First-principles data

We ran r2SCAN+rVV10 on monoclinic CsHgAsSe<sub>3</sub> (#14) and found that its V<sub>zz</sub>(Cs) is 5.40 ×10²¹ V/m², its asymmetry parameter η of the Cs EFG tensor is 0.95, its magnitude of C<sub>Q</sub>(Cs) is 0.448 MHz, its frequency of the uppermost Cs NQR line is 0.087 MHz, its V<sub>zz</sub>(As) is -15.9 ×10²¹ V/m² and its asymmetry parameter η of the As EFG tensor is 0.10. We ran r²SCAN on monoclinic Mg<sub>2</sub>Pd<sub>2</sub>Ga (#15) and found that its maximum ρλ over the transport axes is 25.5 ×10⁻¹⁶ Ω m². When CuAg8 (I4/mmm) is calculated with r²SCAN, the reflectance (λ = 450 nm) is 76 %, the reflectance (λ = 550 nm) is 92 %, the reflectance (λ = 633 nm) is 96 % and the reflectance (λ = 650 nm) is 96 %. We ran r2SCAN+rVV10 on hexagonal Y<sub>5</sub>Sb<sub>3</sub> (#193) and found that its yttrium 4d occupation number per atom is 2.2, its band center ε_4d − E<sub>F</sub> of occupied Y states is -1.98 eV, its antimony 5s occupation number per atom is 1.5, its band center ε_5s − E<sub>F</sub> of occupied Sb states is -10.00 eV, its antimony 5p occupation number per atom is 3.7 and its band center ε_5p − E<sub>F</sub> of occupied Sb states is -3.27 eV. When monoclinic K<sub>2</sub>NaBP<sub>2</sub> (#12) is calculated with r2SCAN+SOC, the r2SCAN+SOC band gap is 2.14 eV. When orthorhombic Ca<sub>2</sub>YAgAu<sub>2</sub>In<sub>3</sub> (#38) is calculated with r²SCAN, the Drude plasma energy ħΩ_p is 3.88 eV, the Fermi velocity v<sub>F</sub> (rms) is 4.63 ×10⁵ m/s, the ρλ is 18.0 ×10⁻¹⁶ Ω m², the plasma frequency along the direction where it is lowest is 3.08 eV, the maximum Drude plasma frequency is 5.03 eV and the ρλ product along the best axis is 11.3 ×10⁻¹⁶ Ω m². When rhombohedral Na<sub>6</sub>NpO<sub>6</sub> (#148) is calculated with r²SCAN, the first-neighbor distance r(Np–O) is 2.09 Å and the first-neighbor distance r(Na–O) is 2.29 Å. We ran r2SCAN shifted to the HSE06 gap on hexagonal NaY<sub>3</sub>SiS<sub>7</sub> (#173) and found that its refractive index extrapolated to infinite wavelength is 2.47, its optical dielectric constant is 6.08, its refractive index n (λ = 589 nm) is 2.59, its double refraction at long wavelengths is 0.021, its optical birefringence at 589 nm is 0.022 and its V<sub>d</sub> is 16. We ran r2SCAN+rVV10 on monoclinic IrBrCl<sub>2</sub> (#8) and found that its m<sub>e</sub>* (4° from c*) is 1.2 m_e, its effective mass of electrons at an angle of 4° to the crystallographic a axis is 2.2 m_e and its electron effective mass m<sub>e</sub>* along the b direction is 2.7 m_e. When tetragonal NaAgInF<sub>6</sub> (#102) is calculated with r²SCAN, the conduction-band density-of-states effective mass is 9.1 m_e, the N<sub>c</sub> at 300 K is 6.9e+20 cm⁻³, the energy separation to the next conduction band of the same spin is 0.00 eV, the effective hole mass for density of states calculations is 34 m_e, the effective DOS N<sub>v</sub> (T = 300 K) is 4.9e+21 cm⁻³ and the spacing between the uppermost valence band and the next one of like spin is 0.00 eV. When orthorhombic PbYCuS<sub>3</sub> (#62) is calculated with r2SCAN+SOC, the valence-band spin-splitting energy is 0.00 meV, the valence-band spin-splitting constant is 0.00 eV Å, the magnitude of the conduction-band spin splitting is 0.00 meV and the linear spin-splitting coefficient of the conduction band is 0.00 eV Å. When tetragonal Au<sub>5</sub>ZnSn (#123) is calculated with r²SCAN, the tin 5p occupation number per atom is 2.9 and the band center ε_5p − E<sub>F</sub> of occupied Sn states is -4.10 eV.